DFT results

amorphous SiO2 with 4.1 OH/nm², band of the Si-O stretch of O bonded to Hf and Si (mixed with the symmetric Hf-O stretch of O bonded to Hf and Si; motion of the slab's own bonds; the higher in wavenumber of 2 such; one mode per cell) at the reacting site after the step (O)2HfCl2* + H2O → (O)2HfCl(OH)* + HCl (earlier: HfCl4 binds at O-H and loses Cl as HCl, then the grafted group loses Cl as HCl to another O-H), 1.5 nm² supercell / HSE06-D3(BJ) (remark: not checked against measurements; one small patch, and a learned potential made the glass; the product may have lower forms) / surface-normal component of the infrared intensity per cell 330 km/mol
otherwise H-passivated (110) surface of Si, band of the Si-H stretch of SiH bonded to three Si (one mode per cell) beside the reacting site before the step SbH3(g) → SbH2* + H* (at two bonded surface atoms (bare Si and bare Si)), 1.3 nm² supercell / rev-vdW-DF2 (remark: not checked against measurements) / surface-normal component of the infrared intensity per cell 7.4 km/mol
amorphous InGaZnO4 with 6.9 OH/nm², band of the rock of CH3 bonded to C (mixed with the C-C stretch of CH3 bonded to C; the highest in wavenumber of 3 such; one mode per cell) at the reacting site before the step O-SiH2(NHtBu)* + H2O → O-SiH2(OH)* + tBuNH2 (earlier: SiH2(NHtBu)2 binds at O-H and loses NHtBu as tBuNH2), 1.2 nm² supercell / r2SCAN+rVV10 (remark: not checked against measurements; one small patch, and a learned potential made the glass) / surface-normal component of the infrared intensity per cell 0.2 km/mol